DFT results

Q: What does r2SCANh give for Zn16HfTi7O32 in C2/m?
A: The calculated band gap with spin-orbit coupling is 2.90 eV, the density is 5.67 g/cm³ and the energy above competing phases is 39 meV/atom.

Task: estimate the DFT-HSE06 result for LiCu3S3 in R3m.
Answer: calculated band gap 0.00 eV

Task: estimate the r2SCAN+U result for MgCoGe2O6 in C2/c.
Answer: bulk modulus 133 GPa

Q: What does r2SCAN+rVV10 give for Zr8N7 in C2/m?
A: The shear modulus is 137 GPa and the Young's modulus is 345 GPa.

Task: estimate the r2SCAN+U result for fayalite (iron orthosilicate).
Answer: bulk modulus 138 GPa
In experiments on Fe2SiO4 (Pnma), the bulk modulus is 134 GPa (fayalite).

Task: estimate the r2SCAN+rVV10 result for tetragonal Sm5Bi4Te in I4/m.
Answer: volume 32.3 Å³ per atom

Q: What does DFT-HSE06 give for Be2C in Fm-3m?
A: The net magnetic moment is 0.00 μB per atom.

Task: estimate the the study of a defect in HSE06 (with r2SCAN's lattice and size correction) result for Se on Nb's site in Sr6Nb2O11 in P1.
Answer: defect's donor level by HSE06, below the conduction-band bottom 2.51 eV, defect's acceptor level by HSE06, above the valence-band top 2.63 eV and defect's deepest level by HSE06, from the nearer band edge 2.51 eV

Q: What does r2SCAN+rVV10 give for RhGeTe4 in P2/m?
A: The formation energy is -0.25 eV per atom.

Task: estimate the DFT-r2SCAN result for a dilute Co solute in rhombohedral ordered W0.875Mo0.125 in R-3m.
Answer: heat of solution of Co 0.93 eV, heat of solution of Co at saturation 0.93 eV and change of volume by one atom of Co -3.5 Å³

Q: What does the study of a defect (r2SCAN, against HSE06's band edges) give for a S interstitial defect (S_{i}) in monoclinic boron carbide in Cm?
A: The defect's formation energy in mid-gap, under the growth that favours it is 7.66 eV and the interstitial's formation energy in mid-gap, from its element is 6.43 eV.

Task: estimate the a learned potential, harmonic, on a structure that the potential relaxed and DFT didn't result for tetragonal magnesium acetylide in P4_2/mnm.
Answer: lowest optical phonon at Γ (negative if imaginary) by a learned potential -106 cm⁻¹, highest phonon at Γ without the LO shift by a learned potential 1963 cm⁻¹, lowest phonon among the waves that double the cell (negative if imaginary) by a learned potential -111 cm⁻¹, most imaginary phonon (negative, or 0 if there is none) by a learned potential -111 cm⁻¹ and top of the phonon spectrum by a learned potential 1964 cm⁻¹

Task: estimate the DFT-r2SCAN result for a (010)-oriented surface of monoclinic SrCaMgTeO6 in Pc.
Answer: surface energy 1.36 J/m²

Q: What does r2SCAN+rVV10 give for rhombohedral scandium chloride in R-3 (spin-paired calculation)?
A: The density is 2.46 g/cm³ and the cohesive energy is 4.55 eV/atom.
In the lab, ScCl3 (R-3) shows a cohesive energy of 4.45 eV per atom (heats of formation). In the lab, ScCl3 (rhombohedral, R-3) shows a density of 2.39 g/cm³ (298 K, X-ray density).

Q: What does r2SCAN, against HSE06's band edges give for Ca on Sc's site in Sc11Nb3O24 in P1?
A: The defect's donor level, below the conduction-band bottom is 4.06 eV, the defect's acceptor level, above the valence-band top is 0.91 eV and the defect's deepest level, from the nearer band edge is 0.91 eV.

Task: estimate the DFT-r2SCAN result for monoclinic Ba2Sn3S8 in Pc.
Answer: electron self-trapping energy 0.57 eV, depth of the self-trapped electron's level 1.73 eV and self-trapping energy of an electron on a metal or metalloid 0.57 eV

Task: estimate the DFT-r2SCAN result for a (20-1)-oriented surface of monoclinic Hf2Ni7 in C2/m (spin-paired calculation).
Answer: surface energy 2.38 J/m²

Q: What does DFT-HSE06 give for K2Mg(CO3)2 in R-3m?
A: The calculated least direct gap is 6.17 eV.

Task: estimate the r2SCAN+U+rVV10 result for CoGa2O4 in Fd-3m.
Answer: largest atomic moment 2.51 μB, magnetisation 0.00 T and lead of parallel spins over the best other order -10 meV per magnetic atom

Task: estimate the DFT-r2SCAN result for a (11-20)-oriented surface of rhombohedral PdAl4Si in R-3m.
Answer: surface energy 1.10 J/m²

Q: What does DFT-r2SCAN give for hexagonal Er2PbC in P6_3/mmc?
A: The volume is 22.0 Å³ per atom.

Task: estimate the optB86b-vdW result for tetragonal Ga2SiTe in I-42d.
Answer: net magnetic moment 0.00 μB per atom

Q: What does DFT-r2SCAN give for cubic Fe10AlB3 in Fm-3m?
A: The bulk modulus is 187 GPa.

Task: estimate the r2SCAN+rVV10 result for rhombohedral AuSn15Te16 in R3m.
Answer: volume 31.6 Å³ per atom